Computed values

Crystal	Functional	Remark	Result
NbC/AlN/GaN heterostructure under +0% strain with seven AlN monolayers and In in monolayer 2 of the channel	PBE	planes in order from the GaN	least buckling of a nitride plane 0.58 Å; depth of the electron gas 3.98 Å
HfN-gated AlN/GaN heterojunction at −2% strain with ten AlN monolayers and In in atomic layer 4 of the channel	PBE	planes in order from the GaN	least buckling of a nitride plane 0.60 Å; depth of the electron gas 7.97 Å; subband splitting 1.12 eV